{"formula": "clean Si(001)-(2×1) apart from the reaction site", "case": "reaction Br* + H* → HBr(g) (recombinative desorption) at neighbouring atoms of two dimers in one row (Si-Br and Si-H), 2.36 nm² supercell", "xc": "RPBE//r2SCAN+rVV10", "remark": "r2SCAN+rVV10 missed its lab check on barriers; no saddle was found; the reference surface relaxed to a lower form", "forward reaction barrier, E_a,fwd [eV]": 2.07}